First-principles data

MgZr2Rh in P4mm, #99, +1% axial strain in the [110] direction by DFT-PBEsol => density of states within about 0.2 eV of the Fermi level 0.492 states/eV per atom, mean Fermi velocity 4.035 10⁵ m/s, energy relative to the unstrained cell 0.750 meV/atom, uniaxial stress, positive in tension 1.290 GPa
15R-ZnS in R3m, #160 by revPBE0 => calculated band gap 4.24 eV [experiment: ZnS (zincblende, F-43m): band gap = 3.54 eV (300 K, direct)]
SO3 in P21/c, #14 by optPBE-vdW => calculated band gap 4.94 eV
Ti4NiPd in P4/mmm, #123 by PET-OMat-S (machine-learned potential) => elastic constant C44 78.10 GPa, Poisson's ratio (Hill average) 0.342, longitudinal speed of sound in a polycrystal 5.572 km/s, transverse speed of sound in a polycrystal 2.728 km/s, elastic Debye temperature 366.5 K
K2NaLiZn2O4 in Cm, on the lattice of Rb2NaLiZn2O4 by DFT-r2SCAN (remark: without LO-TO splitting) => top optical phonon 587 cm⁻¹
Zr2S in P-3m1 by GFN1-xTB (tight binding) => volume 24.9 Å³ per atom
Cu2GeS2Se in Imm2 by DFT-r2SCAN => lattice constant a 3.830 Å, lattice constant b 11.26 Å, lattice constant c 5.378 Å, density 4.907 g/cm³, mean distance to the nearest neighbour 2.280 Å
ordered HgTe0.25S0.75 in P-43m, #215 by DFT-PBEsol => density 7.699 g/cm³, mean distance to the nearest neighbour 2.599 Å, lattice constant a 6.049 Å, mean distance from Te to its 4 nearest neighbours 2.760 Å, mean distance from S to its 4 nearest neighbours 2.576 Å